Calculated properties

Calculations on CSe₂ (carbon diselenide) in Cmce, no. 64 (under 4.5 GPa) with LDA yield a calculated smallest direct gap of 0.666 eV.

Calculations on Hf₂PbSiO₈ in Cmm2, no. 35 with r2SCAN50 yield a calculated smallest direct gap of 6.298 eV.

Calculations on Fe₃PtB₂ in Fmm2, no. 42 (in the unit cell of Fe₃NiB₂) with r2SCAN yield a density of states within about 0.2 eV of the Fermi level of 0.376 states/eV per atom, a spin polarisation near the Fermi level of -36.08 % and a largest spin moment on one atom of 2.493 μB.

With HSE06, we obtain for ZrPtSi₂ in R3̄m, no. 166 a lowest optical phonon at the zone centre (negative if imaginary) of 133.5 cm⁻¹.

With LDA, we obtain for Nb₂W in I4/mmm, no. 139 a density of states within about 0.2 eV of the Fermi level of 0.900 states/eV per atom and a mean Fermi velocity of 5.621 10⁵ m/s.

With r2SCAN+SOC, we obtain for LiSrSb in P4/nmm, no. 129 a formation energy of -1.1 eV/atom.

Calculations on Ag3PO4 in P-3m1 (+1% uniaxial strain along [11-20], other dimensions held) with DD-PBE0 yield a calculated smallest direct gap of 3.094 eV.

Calculations on Ba2Sn3O8 in C2/m (+1.5% biaxial strain in the (001) plane) with HSE06 yield a calculated smallest direct gap of 4.332 eV, an energy relative to the unstrained cell of 2.953 meV/atom and a mean in-plane stress, positive in tension of 1.920 GPa.

With PBEsol+D3, we obtain for CaClI in C2/m, no. 12 (under uniaxial strain of -3% in the [001] direction) (remark: without LO-TO splitting) a highest zone-center phonon frequency of 253 cm-1.

With PBEsol, we obtain for Nb₂W₂MoC₅ in P3m1, no. 156 an elastic constant C33 of 856.8 GPa, an elastic constant C44 of 169.7 GPa, a Poisson's ratio (Hill average) of 0.263, a longitudinal speed of sound in a polycrystal of 7.415 km/s, a transverse speed of sound in a polycrystal of 4.203 km/s and an elastic Debye temperature of 632.5 K.

Calculations on In₃AlAs₄ in R3m, no. 160 (ε = +2.4% along [112̄0], all other strain components zero) with PET-OMat-S+D3(BJ) (machine-learned potential) (remark: without LO-TO splitting) yield a highest zone-center phonon frequency of 346 cm-1.

Calculations on Ni₃Sn in Pm3̄m, no. 221 (in the unit cell of Ni₃Ga) with PET-OMat-S (machine-learned potential) yield a lowest optical phonon at the zone centre (negative if imaginary) of 179.5 cm⁻¹.

Calculations on CdIn₄P₄S in R3m, no. 160 with r2SCAN yield a lowest optical phonon at the zone centre (negative if imaginary) of 36.74 cm⁻¹.

With PBEsol, we obtain for Zr₄N₃O in Cmmm, no. 65 a lowest optical phonon at the zone centre (negative if imaginary) of 162.1 cm⁻¹, an electron-phonon coupling constant λ of 0.765 and an electrons' mean free path at 300 K of 4.467 nm.

With PBEsol, we obtain for AgAlTe2 in R-3m (remark: doubtful) a static dielectric constant of 13.

Calculations on In₅P₄As in Imm2, no. 44 with LDA yield a calculated smallest direct gap of 0.280 eV.